Sr2Pd2Bi (space group Immm, No. 71) | r2SCAN+rVV10 | average Bader volume of Sr: 19.6 Å3 | average Bader volume of Pd: 26.9 Å3 | average Bader volume of Bi: 35.7 Å3
C11H8IN3O (space group P-1, No. 2) | r2SCAN+rVV10 | second-order elastic constant C11: 23.1 GPa | second-order elastic constant C12: 9.1 GPa | second-order elastic constant C13: 10.8 GPa | second-order elastic constant C22: 15.2 GPa | second-order elastic constant C23: 10.7 GPa | second-order elastic constant C33: 33.8 GPa
Ru2Zn6Ga (space group C2/m, No. 12) | DFT-r2SCAN | average Bader volume of Ru: 17.4 Å3 | average Bader volume of Zn: 12.8 Å3 | average Bader volume of Ga: 12.2 Å3
Ca2LaInN (space group P4/mmm, No. 123) | r2SCAN+rVV10 | interband ε2 at 3 eV: 13 | interband ε2 at 5 eV: 7.4
LaIrIn (space group P-62m) | DFT-r2SCAN | interband ε2 at 3 eV: 14 | interband ε2 at 5 eV: 9.4
Y6P3SeS2 (space group C2/m, No. 12) | DFT-r2SCAN | average Bader charge of Y: 1.80 e | average Bader charge of P: -2.04 e | average Bader charge of Se: -1.52 e | average Bader charge of S: -1.59 e
KSr3Br7 (space group Cmcm) | r2SCAN+rVV10 | E(VB) − E(VB−1): 0.00 eV
C16H14BrNO4 (space group P21, No. 4) | r2SCAN+rVV10 | enthalpy of formation: -0.19 eV/atom